Simulation summary

* inverse perovskite LiBaH₃: G0W0 with the Bethe-Salpeter equation (from r2SCAN) (remark: estimated for the indirect exciton, with the direct one at 4.45 eV) calculated optical gap by G0W0 and the Bethe-Salpeter equation 4.07 eV
* corundum-type Mg₄Ta₂O₉: G0W0 with the Bethe-Salpeter equation (from r2SCAN) calculated optical gap by G0W0 and the Bethe-Salpeter equation 5.87 eV, energy of the lowest direct exciton by G0W0 and the Bethe-Salpeter equation 5.87 eV, calculated binding energy of the exciton that the optical gap counts 1.08 eV